First-principles data

the aqueous cleavage of the Si-C bond of Si(OH)F2-CH2SiH3 (a cluster model of SiC or SiCO) by water (helped by NH3), 3 further explicit waters, etchant at 1 mol/L, associative path by r²SCAN-D4/SMD//B3LYP-D4 (remark: this method missed its lab check; the change with temperature is unreliable) -> log10 of the Eyring rate per bond in s⁻¹ (80 °C, 1 mol/L of etchant) -6.2
the aqueous cleavage of the Si-Si bond of SiH3-SiH3 (a cluster model of silicon) by OH⁻, 4 further explicit waters, etchant at 1 mol/L, associative path by LC-ωPBE-D3(BJ)/SMD//B3LYP-D4 (remark: this method missed its lab check; the change with temperature is unreliable) -> log10 of the Eyring rate per bond in s⁻¹ (80 °C, 1 mol/L of etchant) 2.6
hydrolytic cleavage of the silicon–germanium bond of the SiGe model compound SiH(OH)2-GeH3 facilitated by aqueous H3PO4, with 3 extra explicit water molecules and 1 M etchant, via an associative route by PBE0-D3(BJ)/SMD//B3LYP-D4 (remark: this method missed its lab check; the change with temperature is unreliable; ωB97M-V's barriers for Ge and SiGe are far above those from measured etch rates) -> log10 of the Eyring rate per bond in s⁻¹ (80 °C, 1 mol/L of etchant) -0.9, log10 of the Eyring rate per bond in s⁻¹ (160 °C, 1 mol/L of etchant) -0.3
HO2⁻-induced Si–O scission in Si(OSiH3)3-OH (a cluster mimicking SiO2) in aqueous medium via a pathway that preserves the reagent's O–O bond, with 3 extra explicit water molecules and 1 M etchant, via an associative route by PBE0-D3(BJ)/SMD//B3LYP-D4 (remark: this method missed its lab check; the change with temperature is unreliable) -> log10 of the Eyring rate per bond in s⁻¹ (80 °C, 1 mol/L of etchant) 1.6